Calculated properties

1. MnMoS4 (space group P2/m): HSE06 (remark: doubtful: it includes the strain energy of another functional's geometry) mixing enthalpy with respect to R-3m MnS2 and R-3m MoS2 47.35 meV atom⁻¹